Calculated properties

According to DFT (r2SCAN), YScAl2 (P4/mmm) has an yttrium electric field gradient (V$_{zz}$) of -0.74 ×10²¹ V/m², a (V$_{xx}$ − V$_{yy}$)/V$_{zz}$ at the Y site of 0.00, a scandium electric field gradient (V$_{zz}$) of 0.57 ×10²¹ V/m², a (V$_{xx}$ − V$_{yy}$)/V$_{zz}$ at the Sc site of 0.00, a modulus of the scandium nuclear quadrupole coupling e²Qq/h of 3.02 MHz and a highest NQR transition frequency for Sc of 0.646 MHz. According to r2SCAN+rVV10, KTlTe (Pnma) has a tellurium electric field gradient (V$_{zz}$) of 8.58 ×10²¹ V/m² and a (V$_{xx}$ − V$_{yy}$)/V$_{zz}$ at the Te site of 0.95. At the r2SCAN+rVV10 level, K$_{2}$Hg$_{3}$Ta$_{2}$S$_{8}$ (C2, monoclinic) shows a potassium electric field gradient (V$_{zz}$) of 0.98 ×10²¹ V/m², a (V$_{xx}$ − V$_{yy}$)/V$_{zz}$ at the K site of 0.67, a modulus of the potassium nuclear quadrupole coupling e²Qq/h of 1.42 MHz, a highest NQR transition frequency for K of 0.763 MHz, a tantalum electric field gradient (V$_{zz}$) of 4.09 ×10²¹ V/m² and a (V$_{xx}$ − V$_{yy}$)/V$_{zz}$ at the Ta site of 0.72. According to DFT (r2SCAN), LiErSe$_{2}$ (R$\bar{3}$m, rhombohedral) has a lithium electric field gradient (V$_{zz}$) of 0.01 ×10²¹ V/m², a (V$_{xx}$ − V$_{yy}$)/V$_{zz}$ at the Li site of 0.00, a modulus of the lithium nuclear quadrupole coupling e²Qq/h of 0.010 MHz, a highest NQR transition frequency for Li of 0.005 MHz, a selenium electric field gradient (V$_{zz}$) of -0.35 ×10²¹ V/m² and a (V$_{xx}$ − V$_{yy}$)/V$_{zz}$ at the Se site of 0.00. According to DFT (r2SCAN), Pt$_{6}$CuGa (Fm$\bar{3}$m, cubic) has a copper electric field gradient (V$_{zz}$) of 0.00 ×10²¹ V/m² and a gallium electric field gradient (V$_{zz}$) of 0.00 ×10²¹ V/m². At the DFT (r2SCAN) level, LiRu2Ga3 (Cmmm) shows a lithium electric field gradient (V$_{zz}$) of 0.27 ×10²¹ V/m², a (V$_{xx}$ − V$_{yy}$)/V$_{zz}$ at the Li site of 0.11, a modulus of the lithium nuclear quadrupole coupling e²Qq/h of 0.265 MHz, a highest NQR transition frequency for Li of 0.133 MHz, a ruthenium electric field gradient (V$_{zz}$) of -1.71 ×10²¹ V/m² and a (V$_{xx}$ − V$_{yy}$)/V$_{zz}$ at the Ru site of 0.09. At the r2SCAN+rVV10 level, TlCaHgBr$_{5}$ (C2/c, monoclinic) shows a thallium electric field gradient (V$_{zz}$) of 13.1 ×10²¹ V/m², a (V$_{xx}$ − V$_{yy}$)/V$_{zz}$ at the Tl site of 0.05, a calcium electric field gradient (V$_{zz}$) of -2.03 ×10²¹ V/m², a (V$_{xx}$ − V$_{yy}$)/V$_{zz}$ at the Ca site of 0.19, a modulus of the calcium nuclear quadrupole coupling e²Qq/h of 2.00 MHz and a highest NQR transition frequency for Ca of 0.427 MHz. According to DFT (r2SCAN), Rb2SeO4 (Pnma) has a selenium electric field gradient (V$_{zz}$) of -0.78 ×10²¹ V/m² and a (V$_{xx}$ − V$_{yy}$)/V$_{zz}$ at the Se site of 0.69. At the DFT (r2SCAN) level, MgTa2Pd9 (I4/mmm) shows a magnesium electric field gradient (V$_{zz}$) of 0.01 ×10²¹ V/m², a tantalum electric field gradient (V$_{zz}$) of -7.12 ×10²¹ V/m², a (V$_{xx}$ − V$_{yy}$)/V$_{zz}$ at the Ta site of 0.00, a modulus of the tantalum nuclear quadrupole coupling e²Qq/h of 546 MHz and a highest NQR transition frequency for Ta of 117 MHz. At the r2SCAN+U level, Sr$_{2}$TaWO$_{6}$ (Fm$\bar{3}$m, cubic) shows a tantalum electric field gradient (V$_{zz}$) of -0.45 ×10²¹ V/m², a (V$_{xx}$ − V$_{yy}$)/V$_{zz}$ at the Ta site of 0.00, a modulus of the tantalum nuclear quadrupole coupling e²Qq/h of 34.6 MHz, a highest NQR transition frequency for Ta of 7.41 MHz, an oxygen electric field gradient (V$_{zz}$) of 2.29 ×10²¹ V/m² and a (V$_{xx}$ − V$_{yy}$)/V$_{zz}$ at the O site of 0.16. At the DFT (r2SCAN) level, V$_{3}$Sb$_{2}$S$_{6}$ (P6$_{3}$/mcm, hexagonal) shows an antimony electric field gradient (V$_{zz}$) of 28.5 ×10²¹ V/m², a (V$_{xx}$ − V$_{yy}$)/V$_{zz}$ at the Sb site of 0.02, a modulus of the antimony nuclear quadrupole coupling e²Qq/h of 374 MHz, a highest NQR transition frequency for Sb of 112 MHz, a vanadium electric field gradient (V$_{zz}$) of -4.16 ×10²¹ V/m² and a (V$_{xx}$ − V$_{yy}$)/V$_{zz}$ at the V site of 0.49. According to r2SCAN+U, Cs$_{4}$LiPu$_{3}$O$_{12}$ (I4/m, tetragonal) has a cesium electric field gradient (V$_{zz}$) of 8.16 ×10²¹ V/m², a (V$_{xx}$ − V$_{yy}$)/V$_{zz}$ at the Cs site of 0.35, a modulus of the cesium nuclear quadrupole coupling e²Qq/h of 0.677 MHz, a highest NQR transition frequency for Cs of 0.143 MHz, a lithium electric field gradient (V$_{zz}$) of -0.049 ×10²¹ V/m² and a (V$_{xx}$ − V$_{yy}$)/V$_{zz}$ at the Li site of 0.00. According to r2SCAN+rVV10, RaEuAgS$_{3}$ (C2/m, monoclinic) has a silver electric field gradient (V$_{zz}$) of -2.75 ×10²¹ V/m², a (V$_{xx}$ − V$_{yy}$)/V$_{zz}$ at the Ag site of 0.39, a radium electric field gradient (V$_{zz}$) of 5.02 ×10²¹ V/m² and a (V$_{xx}$ − V$_{yy}$)/V$_{zz}$ at the Ra site of 0.02. According to DFT (r2SCAN), La$_{3}$YGa$_{4}$ (P4/mmm, tetragonal) has an yttrium electric field gradient (V$_{zz}$) of 2.82 ×10²¹ V/m² and a (V$_{xx}$ − V$_{yy}$)/V$_{zz}$ at the Y site of 0.00. According to DFT (r2SCAN), Sc$_{6}$CuSb$_{2}$ (P$\bar{6}$2m, hexagonal) has a copper electric field gradient (V$_{zz}$) of 2.11 ×10²¹ V/m², a (V$_{xx}$ − V$_{yy}$)/V$_{zz}$ at the Cu site of 0.00, a modulus of the copper nuclear quadrupole coupling e²Qq/h of 11.2 MHz, a highest NQR transition frequency for Cu of 5.61 MHz, an antimony electric field gradient (V$_{zz}$) of -0.60 ×10²¹ V/m² and a (V$_{xx}$ − V$_{yy}$)/V$_{zz}$ at the Sb site of 0.00. At the r2SCAN+rVV10 level, BaGaAlSe$_{4}$ (P4/nbm, tetragonal) shows a selenium electric field gradient (V$_{zz}$) of -17.4 ×10²¹ V/m² and a (V$_{xx}$ − V$_{yy}$)/V$_{zz}$ at the Se site of 0.76. At the DFT (r2SCAN) level, lanthanum pentaphosphate (LaP$_{5}$O$_{14}$) (P2$_{1}$/c, monoclinic) shows a lanthanum electric field gradient (V$_{zz}$) of 9.76 ×10²¹ V/m², a (V$_{xx}$ − V$_{yy}$)/V$_{zz}$ at the La site of 0.86, a modulus of the lanthanum nuclear quadrupole coupling e²Qq/h of 48.6 MHz and a highest NQR transition frequency for La of 9.60 MHz. According to DFT (r2SCAN), Nb2VFe5B2 (P4/mbm) has a niobium electric field gradient (V$_{zz}$) of 3.03 ×10²¹ V/m², a (V$_{xx}$ − V$_{yy}$)/V$_{zz}$ at the Nb site of 0.44, a modulus of the niobium nuclear quadrupole coupling e²Qq/h of 23.4 MHz, a highest NQR transition frequency for Nb of 3.85 MHz, a vanadium electric field gradient (V$_{zz}$) of -1.14 ×10²¹ V/m² and a (V$_{xx}$ − V$_{yy}$)/V$_{zz}$ at the V site of 0.00. At the DFT (r2SCAN) level, LiBi(BO3)2 (R-3) shows an oxygen electric field gradient (V$_{zz}$) of 9.57 ×10²¹ V/m², a (V$_{xx}$ − V$_{yy}$)/V$_{zz}$ at the O site of 0.85, a modulus of the oxygen nuclear quadrupole coupling e²Qq/h of 5.92 MHz and a highest NQR transition frequency for O of 1.61 MHz. According to DFT (r2SCAN), Ba$_{2}$TbSbO$_{6}$ (Fm$\bar{3}$m, cubic) has a barium electric field gradient (V$_{zz}$) of 0.00 ×10²¹ V/m², a terbium electric field gradient (V$_{zz}$) of 0.00 ×10²¹ V/m², an antimony electric field gradient (V$_{zz}$) of 0.00 ×10²¹ V/m², an oxygen electric field gradient (V$_{zz}$) of 6.35 ×10²¹ V/m², a (V$_{xx}$ − V$_{yy}$)/V$_{zz}$ at the O site of 0.00 and a modulus of the oxygen nuclear quadrupole coupling e²Qq/h of 3.93 MHz. At the DFT (r2SCAN) level, CaPt$_{2}$Au$_{10}$ (Fmmm, orthorhombic) shows a calcium electric field gradient (V$_{zz}$) of 1.45 ×10²¹ V/m², a (V$_{xx}$ − V$_{yy}$)/V$_{zz}$ at the Ca site of 0.68, a modulus of the calcium nuclear quadrupole coupling e²Qq/h of 1.43 MHz and a highest NQR transition frequency for Ca of 0.291 MHz. At the DFT (r2SCAN) level, Ca$_{3}$CuAl$_{3}$Ge$_{2}$ (P$\bar{6}$2m, hexagonal) shows a calcium electric field gradient (V$_{zz}$) of -0.82 ×10²¹ V/m², a (V$_{xx}$ − V$_{yy}$)/V$_{zz}$ at the Ca site of 0.94, a modulus of the calcium nuclear quadrupole coupling e²Qq/h of 0.805 MHz, a highest NQR transition frequency for Ca of 0.156 MHz, a copper electric field gradient (V$_{zz}$) of 1.37 ×10²¹ V/m² and a (V$_{xx}$ − V$_{yy}$)/V$_{zz}$ at the Cu site of 0.00. At the DFT (r2SCAN) level, AlNbO4 (P2/c) shows an aluminum electric field gradient (V$_{zz}$) of 0.39 ×10²¹ V/m², a (V$_{xx}$ − V$_{yy}$)/V$_{zz}$ at the Al site of 0.45, a modulus of the aluminum nuclear quadrupole coupling e²Qq/h of 1.38 MHz, a highest NQR transition frequency for Al of 0.399 MHz, a niobium electric field gradient (V$_{zz}$) of 11.7 ×10²¹ V/m² and a (V$_{xx}$ − V$_{yy}$)/V$_{zz}$ at the Nb site of 0.17. At the DFT (r2SCAN) level, stannite-type Cu$_{2}$FeGeSe$_{4}$ shows a germanium electric field gradient (V$_{zz}$) of 0.61 ×10²¹ V/m², a (V$_{xx}$ − V$_{yy}$)/V$_{zz}$ at the Ge site of 0.12, a modulus of the germanium nuclear quadrupole coupling e²Qq/h of 2.90 MHz, a highest NQR transition frequency for Ge of 0.483 MHz, a selenium electric field gradient (V$_{zz}$) of 27.9 ×10²¹ V/m² and a (V$_{xx}$ − V$_{yy}$)/V$_{zz}$ at the Se site of 0.07.